DFT results

r2SCAN ΔSCF on r2SCAN+rVV10 geometries predicts that a surface Mo atom (bonded to 2 O and 10 Mo, and to Cl of the adsorbate; 1.1 Å below the adsorbate-free surface's top heavy atom; one of 2 alike) beside the adsorbed product of the step TiCl4 → TiCl3* + Cl* on Mo(110) surface with a 1/2 ML (2×1) oxygen overlayer in threefold sites (at a coverage of 0.89/nm²) (remark: its lab check passed, but had no case like this; the product may have lower forms) has a Mo 3d5/2 BE (vs. EF, one-point calibration to experiment) of 228.33 eV, a ΔBE(Mo 3d5/2) vs. the substrate peak of 0.44 eV, a ΔBE_initial(Mo 3d5/2) vs. substrate peak of 0.53 eV and a final-state contribution to the Mo 3d5/2 core-level shift relative to the substrate peak of -0.09 eV.